DFT results

Al7Pt4Ca3(010) (Immm) by RPBE → DFT (RPBE) adsorption energy for N* -1.33 eV
ZnFe3C(10-11) (R-3m) by RPBE → DFT (RPBE) adsorption energy for N* -0.48 eV
ReGa2 (Fddd), (131) surface by RPBE → DFT (RPBE) adsorption energy for N* -0.22 eV
Al3Mn(112) (I4/mmm) by RPBE → DFT (RPBE) adsorption energy for N* -0.17 eV
Fe2BaSi2(001) (I4/mmm), slab: large by RPBE → DFT (RPBE) adsorption energy for N* 0.04 eV
CdEu3O(100) (Pm-3m) by RPBE → DFT (RPBE) adsorption energy for N* -0.95 eV
CaCu5-type Pt5Sr(10-10) by RPBE → DFT (RPBE) adsorption energy for N* 0.82 eV
Cu14ZnIn (P4/mmm) by RPBE (remark: +1.61 eV on another face) → DFT (RPBE) adsorption energy for N* 0.81 eV
Pb3InZr5 (P6_3/mcm) by RPBE (remark: −2.53 eV on another face) → DFT (RPBE) adsorption energy for N* -2.25 eV
Bi5In4Ba5(001) (P4nc) by RPBE (remark: relaxed again to a volume 9% larger than its try's) → DFT (RPBE) adsorption energy for N* 1.60 eV
Al7In6(0001) (R-3m) by RPBE → DFT (RPBE) adsorption energy for N* -0.71 eV
Sn4Tb3Li4 (Immm) by RPBE (remark: −0.96 eV on another face) → DFT (RPBE) adsorption energy for N* -0.37 eV
Ti4ScN5 (Immm) by RPBE → DFT (RPBE) adsorption energy for N* 1.22 eV
Mn12Dy2P7(10-10) (P-6) by RPBE → DFT (RPBE) adsorption energy for N* -1.21 eV
full-Heusler SnTiNi2(110) by RPBE → DFT (RPBE) adsorption energy for N* -1.39 eV
Fe3Co2Al3 (R3m), (11-20) surface by RPBE → DFT (RPBE) adsorption energy for N* -0.74 eV